Calculated properties

Compound, Symmetry, Method, Result
dirubidium carbonate (Rb2CO3), P2_1/c, DFT-r2SCAN, m_e* (10° from c*) 0.53 mₑ; electron effective mass along b 0.60 mₑ; electron effective mass m_e* at 10° from a 0.61 mₑ
Li5Co3O8, P1, r2SCAN+U, electron effective mass m_e* at 5° from a 39 mₑ